When NbSiSb (P4/nmm) is calculated with vdW-DF-cx, the ρ is 7.44 g/cm³, the formation energy with respect to competing phases is -31 meV/atom and the N(E<sub>F</sub>) is 0.17 per eV per atom.

When PbCu2SnTe3 (Pnma) is calculated with r²SCAN+rVV10, the ρ is 6.92 g/cm³, the formation energy with respect to competing phases is 100 meV/atom and the cohesive energy is 3.34 eV atom⁻¹.

We ran r²SCAN+rVV10 on cesium hexaiodozirconate (P-3m1) and found that its ρ is 4.80 g/cm³, its formation energy with respect to competing phases is 18 meV/atom and its cohesive energy is 3.26 eV atom⁻¹.

Experimentally, KCN (Fm-3m) has a density of 1520 kg/m³ (289 K). When potassium cyanide (Imm2) is calculated with r²SCAN, the ρ is 1.59 g/cm³, the formation energy with respect to competing phases is 123 meV/atom and the cohesive energy is 4.79 eV atom⁻¹.